Simulation summary

formula	space group	theory	result	observed
ScGa6AlO12	R3	r2SCAN	calculated density 5.79 g/cm3; energy above the convex hull of competing phases 41 meV atom⁻¹; cohesion energy 5.32 eV/atom	-
LuRu₂Ge₂	I4/mmm	r2SCAN+rVV10	calculated density 10.16 g/cm3; energy above the convex hull of competing phases -21 meV atom⁻¹; cohesion energy 5.86 eV/atom; Fermi-level density of states 0.44 per eV per atom	-
NaCl-type zirconium monosulfide	-	r2SCAN	calculated density 5.74 g/cm3; energy above the convex hull of competing phases 298 meV atom⁻¹; cohesion energy 5.88 eV/atom; Fermi-level density of states 0.66 per eV per atom	-
CoNiSb	Cmcm	r2SCAN	calculated density 9.39 g/cm3; energy above the convex hull of competing phases 276 meV atom⁻¹; cohesion energy 3.87 eV/atom; Fermi-level density of states 0.35 per eV per atom	-
ZnWS4	I-4	r2SCAN+rVV10	calculated density 4.38 g/cm3; energy above the convex hull of competing phases 247 meV atom⁻¹; cohesion energy 4.27 eV/atom	-
SrZnOSe	P6₃mc	r2SCAN	calculated density 4.98 g/cm3; energy above the convex hull of competing phases 0 meV atom⁻¹; cohesion energy 4.16 eV/atom	-
4H-zinc monosulfide	P6₃mc	r2SCAN+rVV10	calculated density 4.18 g/cm3; energy above the convex hull of competing phases -569 meV atom⁻¹; cohesion energy 3.35 eV/atom	ZnS (phase not stated): density 4 g/cm³ (pigment), cohesive energy 145 kcal/mol (thermochemical cycle)
CaPoO₃	R-3	r2SCAN	calculated density 6.40 g/cm3; cohesion energy 4.56 eV/atom	-